{"formula": "ZnPt3Mn", "sg": "C2/c", "xc": "DFT (r2SCAN)", "mean atoms-in-molecules (AIM) basin volume for Mn [Å^3]": 9.9, "mean atoms-in-molecules (AIM) basin volume for Pt [Å^3]": 17.8, "mean atoms-in-molecules (AIM) basin volume for Zn [Å^3]": 10.3}
{"formula": "CuKPO4", "sg": "Pbca", "xc": "DFT (r2SCAN)", "effective hole mass parallel to a [mₑ]": 10, "effective mass of holes in the b direction [mₑ]": 10}
{"formula": "SrMg3In9", "sg": "C2/m", "xc": "DFT (r2SCAN)", "ωp [eV]": 5.83, "rms Fermi velocity ⟨v_F²⟩^(1/2) [×10⁵ m/s]": 9.14, "electrical resistivity times electron MFP [×10⁻¹⁶ Ω m²]": 14.0, "lowest free-carrier plasma energy [eV]": 5.51, "plasma frequency along the direction where it is highest [eV]": 6.27, "ρλ product along the best axis [×10⁻¹⁶ Ω m²]": 12.5}
{"formula": "UPbTl2Se4", "sg": "P2/m", "xc": "r²SCAN+rVV10", "300 K effective density of valence-band states NV [cm^-3]": 1.5e+20, "separation of the two highest valence bands in the VBM spin channel [eV]": 0.07, "energy distance to the opposite-spin VBM [eV]": 0.17}
{"formula": "Se2S", "sg": "C2", "xc": "r²SCAN+rVV10", "Se 4p orbital occupancy per atom": 4.0, "DOS-weighted average of E − E_VBM over occupied Se 4p states [eV]": -3.29, "S 3p orbital occupancy per atom": 4.2, "DOS-weighted average of E − E_VBM over occupied S 3p states [eV]": -3.60}
{"formula": "Ga3Y3Ge2", "sg": "Cmcm", "xc": "DFT (r2SCAN)", "formation energy from the elements [eV atom⁻¹]": -0.75}
{"formula": "CsFePO4·6H2O", "sg": "P1", "xc": "r²SCAN+U", "mean atoms-in-molecules (AIM) basin volume for Cs [Å^3]": 39.5, "mean atoms-in-molecules (AIM) basin volume for Fe [Å^3]": 9.8, "mean atoms-in-molecules (AIM) basin volume for H [Å^3]": 1.6, "mean atoms-in-molecules (AIM) basin volume for P [Å^3]": 2.9, "mean atoms-in-molecules (AIM) basin volume for O [Å^3]": 17.4}
{"formula": "PtNi3LaB", "sg": "P6/mmm", "xc": "DFT (r2SCAN)", "mean atoms-in-molecules (AIM) basin volume for La [Å^3]": 19.1, "mean atoms-in-molecules (AIM) basin volume for Ni [Å^3]": 12.1, "mean atoms-in-molecules (AIM) basin volume for Pt [Å^3]": 19.5, "mean atoms-in-molecules (AIM) basin volume for B [Å^3]": 7.9}
{"formula": "C22H28Br2N4O2PtS2", "sg": "P-1", "xc": "r²SCAN+rVV10", "mean net atomic charge of Br from Bader analysis [e]": -0.43}
{"formula": "Ni9ScLa2", "sg": "R-3m", "xc": "DFT (r2SCAN)", "magnitude of e²qQ/h at the Sc site [MHz]": 22.7, "highest Sc NQR frequency [MHz]": 4.87}
{"formula": "SnGe4Te5", "sg": "Immm", "xc": "r²SCAN+rVV10", "imaginary dielectric function ε2 (interband only) at 0.5 eV": 29, "imaginary dielectric function ε2 (interband only) at 0.75 eV": 61, "imaginary dielectric function ε2 (interband only) at 1 eV": 73, "imaginary dielectric function ε2 (interband only) at 1.25 eV": 95, "imaginary dielectric function ε2 (interband only) at 1.5 eV": 139, "imaginary dielectric function ε2 (interband only) at 2 eV": 37}
{"formula": "Ba4Pd2Cu", "sg": "Cm", "xc": "DFT (r2SCAN)", "ωp [eV]": 1.87, "rms Fermi velocity ⟨v_F²⟩^(1/2) [×10⁵ m/s]": 3.07, "electrical resistivity times electron MFP [×10⁻¹⁶ Ω m²]": 46.6, "lowest free-carrier plasma energy [eV]": 1.49, "plasma frequency along the direction where it is highest [eV]": 2.23, "ρλ product along the best axis [×10⁻¹⁶ Ω m²]": 34.6}
{"formula": "Hf2Ti2Al3", "sg": "P6/mmm", "xc": "DFT (r2SCAN)", "remark": "metallic, and in good metals electrons carry most of the heat", "electronic contribution to the thermal conductivity at 300 K (Wiedemann–Franz law) [W/m-K]": 31, "bulk-to-shear modulus ratio": 1.27, "speed of longitudinal sound waves [km s⁻¹]": 5.93, "transverse speed of sound [km s⁻¹]": 3.68, "Debye-averaged speed of sound [km s⁻¹]": 4.05, "TD [K]": 464, "κph,min [W/m-K]": 1.1}
{"formula": "CuBa2O2F", "sg": "R-3m", "xc": "DFT (r2SCAN)", "shortest Cu–O distance [angstrom]": 1.79, "shortest Ba–O distance [angstrom]": 2.54, "shortest Ba–F distance [angstrom]": 2.95}
{"formula": "Al2NiTi", "sg": "P4/mmm", "xc": "DFT (r2SCAN)", "shear modulus [GPa]": 85.0, "Young's modulus of elasticity [GPa]": 213, "Poisson ratio": 0.25, "density ρ [g cm⁻³]": 4.82, "hydrostatic bulk modulus [GPa]": 144, "universal anisotropy": 1.0}
{"formula": "CoSrPoO5", "sg": "C2/c", "xc": "r²SCAN+U", "Co 3d orbital occupancy per atom": 7.1, "DOS-weighted average of E − E_VBM over occupied Co 3d states [eV]": -2.70, "Po 6p orbital occupancy per atom": 1.3, "DOS-weighted average of E − E_VBM over occupied Po 6p states [eV]": -5.51, "O 2p orbital occupancy per atom": 5.1, "DOS-weighted average of E − E_VBM over occupied O 2p states [eV]": -2.80}
{"formula": "post-perovskite Fe2O3", "sg": "Cmcm", "xc": "r²SCAN+U shifted to the HSE06 gap", "refractive index for 589 nm light polarised parallel to the a-axis": 3.01, "index of refraction for b-polarized light (589 nm)": 2.74, "refractive index nc at 589 nm": 2.72, "experimental value": "Fe2O3 (hematite, R-3c): refractive index 3.15 (at 589 nm, in the basal plane), refractive index 2.94 (single crystal, at 589 nm, along c, 298 K)"}
{"formula": "WMnFeAl", "sg": "F-43m", "xc": "DFT (r2SCAN)", "bulk-to-shear modulus ratio": 1.61, "speed of longitudinal sound waves [km s⁻¹]": 6.69, "transverse speed of sound [km s⁻¹]": 3.89, "Debye-averaged speed of sound [km s⁻¹]": 4.32, "TD [K]": 557, "κph,min [W/m-K]": 1.5}
{"formula": "TiCuSrSe3", "sg": "Cmcm", "xc": "DFT (r2SCAN)", "V/N [A^3/atom]": 21.9}
{"formula": "Ag6BaTe4", "sg": "Cm", "xc": "r²SCAN+SOC", "band gap Eg including spin-orbit coupling (r2SCAN) [eV]": 0.23}
{"formula": "CoTlCs2F6", "sg": "Immm", "xc": "hybrid DFT (HSE06)", "calculated E_gap [eV]": 2.65}
{"formula": "Pt3IrLa2Si4", "sg": "P-4m2", "xc": "DFT (r2SCAN)", "mean atoms-in-molecules (AIM) basin volume for La [Å^3]": 19.7, "mean atoms-in-molecules (AIM) basin volume for Ir [Å^3]": 22.0, "mean atoms-in-molecules (AIM) basin volume for Pt [Å^3]": 23.2, "mean atoms-in-molecules (AIM) basin volume for Si [Å^3]": 12.2}
{"formula": "InNb2Ti2", "sg": "C2/m", "xc": "DFT (r2SCAN)", "site-projected magnetic moment of Ti [μ_B]": 0.89, "site-projected magnetic moment of Nb [μ_B]": -0.05, "site-projected magnetic moment of In [μ_B]": -0.03}
{"formula": "ScTlSiS4", "sg": "P21/m", "xc": "DFT (r2SCAN)", "formation energy relative to the convex hull [meV per atom]": 34, "E_coh [eV atom⁻¹]": 4.46, "density ρ [g cm⁻³]": 4.08, "formation enthalpy with spin-orbit coupling [eV atom⁻¹]": -1.204}
{"formula": "PuMgO4", "sg": "P21/c", "xc": "r²SCAN+U", "electric field gradient Vzz at Mg [×10²¹ V/m²]": -2.87, "EFG asymmetry parameter η at the Mg site": 0.12, "magnitude of e²qQ/h at the Mg site [MHz]": 13.8, "highest Mg NQR frequency [MHz]": 4.13}
{"formula": "Sc8RhIn3", "sg": "P63mc", "xc": "DFT (r2SCAN)", "CIELAB lightness L*": 77, "CIE 1976 a* coordinate": 1, "colour coordinate b*": 6, "CIELAB chroma C*": 6}
{"formula": "Cr2MgO6", "sg": "C2/m", "xc": "hybrid DFT (HSE06)", "calculated Eg^dir [eV]": 3.04}
{"formula": "Pd2YSrP2", "sg": "P-3m1", "xc": "DFT (r2SCAN)", "Fermi-level DOS projected onto Sr 4d orbitals (per eV per Sr atom)": 0.095, "Fermi-level DOS projected onto Y 4d orbitals (per eV per Y atom)": 0.21, "Fermi-level DOS projected onto Pd 4d orbitals (per eV per Pd atom)": 0.18, "Fermi-level DOS projected onto P 3p orbitals (per eV per P atom)": 0.24}
{"formula": "Ni3Pt", "sg": "P63/mmc", "xc": "DFT (r2SCAN)", "Ni-site μ_spin magnitude (incl. SOC) [μ_B]": 0.88, "Pt-site μ_spin magnitude (incl. SOC) [μ_B]": 0.38, "total spin moment (SOC included) [μB per formula unit]": 2.81}
{"formula": "NpZnRbS3", "sg": "Cmcm", "xc": "r²SCAN+rVV10", "Np-site μ_spin magnitude (incl. SOC) [μ_B]": 3.49}
{"formula": "Pt2Ag4Au5", "sg": "C2/m", "xc": "DFT (r2SCAN)", "reflectance at a wavelength of 450 nm [%]": 54, "reflectance at a wavelength of 550 nm [%]": 63, "reflectance at a wavelength of 633 nm [%]": 68, "reflectance at a wavelength of 650 nm [%]": 69}
{"formula": "SnIn5Mg8", "sg": "I-4", "xc": "DFT (r2SCAN)", "calculated band gap in the presence of spin-orbit coupling [eV]": 0.00}